monoclinic AgBS2 (P21) | PET-OMAD-S (machine-learned potential) | B0 41 GPa
monoclinic CsInTe2 (C2) | GGA-PBEsol (remark: without LO-TO splitting) | highest-frequency Γ mode without LO–TO splitting 195 1/cm
tetragonal Sc2PtO2 (I4/mmm) | r²SCAN | ρ 7.338 g/cm3 | mean distance to the closest neighbouring atom 2.264 Å | a-axis length 3.540 Å | lattice parameter c 11.45 Å | Sc-site bond length averaged over the 4 nearest neighbours 2.058 Å
rhombohedral In2S3 (R-3) | WC | calculated direct band gap 0.540 eV [measured: In2S3 (β, I41/amd): smallest direct gap = 2.03 eV (300 K, optical)]
monoclinic Y2InCu3O6 (C2/m) | GGA-PBEsol | isotropic aggregate VS 2.457 km/s | θD^el 337.6 K
monoclinic LuScTiCo3 (C2/m) | GGA-PBEsol | electronic density of states near the Fermi level (within about 0.4 eV) 0.692 states/eV per atom | spin polarization around the Fermi energy 7.61 % | maximum spin magnetic moment on a single atom 0.526 μB | ΔE_mix vs. Cmmm Sc2TiCo3 and Cmmm Lu2TiCo3 8.527 meV per atom
rhombohedral BaCa2SeO6 (R-3), +1% biaxial strain parallel to (0001) | PBE0 | lowest q = 0 optical phonon frequency ν_opt (minus sign if imaginary) 91.86 1/cm
SiSn (Fmmm), +1.6% biaxial strain in the (010) plane | r²SCAN | strain-induced change in total energy 5.087 meV per atom | average in-plane normal stress (+ tensile, − compressive) 1.728 GPa